First-principles data

hydrogenated amorphous silicon carbonitride (SiCN:H) with 21% H (modelled as Si46N32C26H28), reaction Si-H + H2 → Si-H + H2 of one molecule with one Si-H bond, at one 1.46 Å bond picked as typical, with the attacked Si bonded to 1 H and 3 N, and the leaving H to 1 Si, with the molecule beside it, before it reacts by r2SCAN+rVV10 (remark: the glass is a bond-switching model) -> Bader effective charge of the Si being attacked 2.98 e, net atomic charge of the leaving H from Bader analysis -0.67 e, Bader charge on the attacking H atom of the molecule 0.03 e, Bader charge of the transferred hydrogen -0.05 e
porous low-k organosilicate glass (SiCOH) with two methyl groups per three Si atoms (simulated as Si27C18O45H54), reaction Si-CH3 + HBr → Si-Br + CH4 of one molecule with one Si-CH3 bond, at one 1.84 Å bond picked as typical, with the attacked Si bonded to 3 O and 1 C, and the leaving C to 3 H and 1 Si at angles of 110°, 111° and 111° to the bond, with the molecule beside it, before it reacts by r2SCAN+rVV10 (remark: the glass is a bond-switching model) -> Bader effective charge of the Si being attacked 3.14 e, net atomic charge of the leaving C from Bader analysis -0.82 e, net Bader charge on the reacting molecule's Br -0.26 e, Bader charge of the transferred hydrogen 0.24 e
densified amorphous SiO2 network, reaction Si-O + H2 → Si-H + H-O of one molecule with one Si-O bond, at one 1.63 Å bond picked as typical, with the attacked Si bonded to 4 O, and the leaving O to 2 Si at an angle of 131° to the bond, before the molecule comes by r2SCAN+rVV10 (remark: the glass is a bond-switching model) -> Bader effective charge of the Si being attacked 3.26 e, net atomic charge of the leaving O from Bader analysis -1.63 e
organosilicate glass (SiCOH) with CH3/Si = 1 (Si22C22O33H66 model), reaction Si-CH3 + CH3OH → Si-OCH3 + CH4 of one molecule with one Si-CH3 bond, at one 1.86 Å bond picked as typical, with the attacked Si bonded to 2 O and 2 C, and the leaving C to 3 H and 1 Si at angles of 110°, 111° and 112° to the bond, at the transition state by r2SCAN+rVV10 (remark: the glass is a bond-switching model) -> Bader effective charge of the Si being attacked 3.07 e, net atomic charge of the leaving C from Bader analysis -0.59 e, net Bader charge on the reacting molecule's O -1.27 e, Bader charge of the transferred hydrogen 0.40 e